| Compound | Symmetry | Functional | Result |
|---|---|---|---|
| HfNi5 | Cmmm | r2SCAN | volume 11.9 Å³/atom |
| YMnAl4 | No. 51 | r2SCAN | nearest neighbours (Mn–Al) 2.36 Å; nearest neighbours (Y–Mn) 2.92 Å |
| C16H20AuN4NaO4S6 | No. 2 | r2SCAN+rVV10 | bulk modulus 14 GPa |
| Co2Ni8Zn | No. 12 | r2SCAN | magnetic moment 0.80 μB/atom |
| Sr2MgAg2 | No. 15 | r2SCAN | mean Bader charge (Sr) 1.27 e; mean Bader charge (Mg) 0.67 e; mean Bader charge (Ag) -1.61 e |
| KIn2PuBr6 | No. 146 | r2SCAN+U | field gradient Vzz (K) 0.72 ×10²¹ V/m²; field gradient's asymmetry (K) 0.18; quadrupole coupling size (K) 1.05 MHz; highest NQR line (K) 0.529 MHz |
| YSnBi2 | No. 123 | r2SCAN+rVV10 | quadrupole coupling size (Bi) 412 MHz; highest NQR line (Bi) 68.6 MHz |
| NaGaBr3 | No. 11 | r2SCAN+rVV10 | volume 30.1 Å³/atom |